1. otherwise H-covered Si(001)-2×1, reaction Cl* + H* → HCl(g) (recombinative desorption) with one atom from each of two neighbouring top atoms that aren't dimerised (SiH-Cl and GeH-H), 2.36 nm² cell: r²SCAN+rVV10 (remark: this method missed its lab check on barriers; a lower path may exist) activation barrier 1.99 eV, reverse barrier (from the adsorbed products) 1.34 eV
2. the gas-phase reaction Mo(OEt)6 → MoH(OEt)5 + MeCHO: ωB97M(2)//PBE0-D3(BJ) (remark: not checked against measurements) reaction enthalpy at 298 K 152.0 kJ/mol
3. gaseous SnH3(OiPr)⁻, doublet, anion of: trihydrido(isopropoxo)tin: ωB97X-D3(BJ) highest Hirshfeld spin population on one lone H on the central Sn 0.18, Hirshfeld spin population on the isopropoxo ligand 0.20
4. α-cristobalite SiO2(101) with 4.9 single silanols per nm², recoil ejection of H from the surface, kick along the outward normal to the H atom, which has 1 H-O bond to the surface and is outermost, 1.63 nm² cell at 0 K: r²SCAN (remark: not checked against measurements) frozen-atom removal energy (to take neutral H far away with every atom frozen) 5.57 eV